Compound & Space group & Case & Theory & Remark & Result \\
\hline
hydroxylated α-quartz SiO2(0001) with 9.7 geminal Si–OH per nm² & - & band of the symmetric Si-C stretch of CH3 bonded to Si (mixed with the symmetric Si-O stretch of O bonded to two Si; one mode per cell) at the reacting site after the step O-H* + SiMe3(NMe2) → O-SiMe3* + HNMe2, supercell cross-section 1.4 nm² & rev-vdW-DF2 & such values missed their lab check in r2SCAN+rVV10; the product may have lower forms; less sure, as it couples to atoms that were held & harmonic wavenumber 580 cm-1 \\
adsorbate-free Ru(0001) & - & band of the antisymmetric deformation of CH3 bonded to Si (mixed with the umbrella of CH3 bonded to N; the higher in wavenumber of 2 such; 3 modes per cell) at the reacting site after the step SiMe3* → SiMe2* + Me* (earlier: SiMe3(NMe2) dissociates at its bond to NMe2), supercell cross-section 1.0 nm² & DFT (PBEsol) & such values missed their lab check in r2SCAN+rVV10; the product may have lower forms & harmonic wavenumber (intensity-weighted mean) 1357 cm-1 \\
bare Mo(110) & - & band of the skeletal bend at N bonded to two C and two Mo (mixed with the antisymmetric Mo-N stretch of N bonded to two C and two Mo; the lower in wavenumber of 2 such; one mode per cell) at the reacting site after the step SiMe3(NMe2) → SiMe3* + NMe2*, 1.1 nm² cell & DFT (PBEsol) & such values missed their lab check in r2SCAN+rVV10; the product may have lower forms & harmonic wavenumber 377 cm-1 \\
polar orthorhombic hafnium(IV) oxide & Pca21, no. 29 & Si–O defect pair (Si_Hf–O_i), charge +1, C1 symmetry, local vibrational mode: the only one, mainly a stretch of O-O & RPBE at r2SCAN's lattice & its lab check passed, but had no case like this & harmonic wavenumber 1033 cm-1 \\
amorphous Si3N4 with 4.3 NH2 and 4.3 NH per nm² & - & band of the N-H stretch of weakly hydrogen-bonded NH bonded to two Si (one mode per cell) at the reacting site after the step N-H* + Hf(NMe2)4 → N-Hf(NMe2)3* + HNMe2, 1.2 nm² cell & rev-vdW-DF2 & such values missed their lab check in r2SCAN+rVV10; one small patch, and a learned potential made the glass; the product may have lower forms & harmonic wavenumber 3490 cm-1 \\
otherwise H-covered Si(110) & - & band of the Ge-Cl stretch of Cl bonded to Ge (one mode per cell) at the reacting site after the step SiHCl3(g) → SiHCl2* + Cl* (at two bonded surface atoms (bare Ge and bare Ge)), 1.3 nm² cell & rev-vdW-DF2 & the product may have lower forms & harmonic wavenumber 349 cm-1 \\